Ag12GaPt3 [Im-3m] by PET-MAD-S 1.6 (machine-learned potential) => mean atomic volume 16.8 Å3/atom
CoFe4Zr5 [P4/mmm] by MACE-MPA-0 (machine-learned potential) => mean atomic volume 16.1 Å3/atom